Formula & Space group & System & Method & Result \\
\hline
Nb1 Ru2 Si2 Zr1 & Pm & uniaxial [100] strain of -2% & DFT (PBE) & maximum first-shell bond length around niobium 3.407 angstrom; mean ε_trans 0.729 % \\
NbW3Se8 & Pmm2 & +2.4% uniaxial strain along [100] & PBE+D3(BJ) & maximum first-shell bond length around niobium 2.580 angstrom; mean ε_trans -0.419 % \\
Nb1 Ni6 V1 & C2/m & uniaxial [001] strain of +2% & DFT (PBEsol) & maximum first-shell bond length around niobium 2.590 angstrom; mean ε_trans -0.727 % \\
Hf2 Nb1 O8 Zr1 & Pmm2 & - & DFT (PBE) & maximum first-shell bond length around niobium 2.047 angstrom \\
CdZnNbVO7 & P1 & -1% biaxial strain in the (001) plane & DFT (PBE) & maximum first-shell bond length around niobium 1.944 angstrom; out-of-plane strain normal to (001) 1.089 % \\
Al1 Mo3 Nb3 Pt1 & Pmm2 & -0.75% equibiaxial strain in (100) & DFT (PBEsol) & maximum first-shell bond length around niobium 3.090 angstrom; out-of-plane strain normal to (100) 0.452 % \\
N3 Nb2 Ta1 & Pmn2_1 & +0.8% equibiaxial strain in (001) & r2SCAN meta-GGA & maximum first-shell bond length around niobium 2.248 angstrom; out-of-plane strain normal to (001) -0.442 % \\
Hf5NbN6 & C2/m & -0.75% biaxial strain in the (001) plane & DFT (PBE) & maximum first-shell bond length around niobium 2.301 angstrom; out-of-plane strain normal to (001) 0.606 % \\
ordered Ta0.375Nb0.625N & Imm2 & - & DFT (PBE) & maximum first-shell bond length around niobium 2.233 angstrom \\
TaNbO5 & Pmm2 & +1% biaxial strain in the (100) plane & DFT (PBE) & maximum first-shell bond length around niobium 2.254 angstrom; out-of-plane strain normal to (100) -0.726 % \\
ordered Ta0.5Nb0.5N & Imm2 & +1.5% equibiaxial strain in (001) & DFT (PBEsol) & maximum first-shell bond length around niobium 2.264 angstrom; out-of-plane strain normal to (001) -0.680 % \\
Mo3 Nb3 Ti2 & Pmm2 & +1.2% equibiaxial strain in (010) & r2SCAN meta-GGA & maximum first-shell bond length around niobium 3.404 angstrom; out-of-plane strain normal to (010) -1.462 % \\
Mo1 Nb1 W2 & Pmmm & -1.5% equibiaxial strain in (001) & DFT (PBE) & maximum first-shell bond length around niobium 2.794 angstrom; out-of-plane strain normal to (001) 1.363 % \\
ordered Hf0.5Zr0.5NbO4 & Pmm2 & +0.5% equibiaxial strain in (001) & DFT (PBEsol) & maximum first-shell bond length around niobium 2.373 angstrom; out-of-plane strain normal to (001) -0.304 % \\
C5 Hf2 Mo2 Nb2 & Cm & -1.6% equibiaxial strain in (001) & r2SCAN meta-GGA & maximum first-shell bond length around niobium 2.273 angstrom; out-of-plane strain normal to (001) 1.014 % \\
ordered Ta0.5Nb0.5O2 & Pmmm & - & r2SCAN meta-GGA & maximum first-shell bond length around niobium 2.098 angstrom \\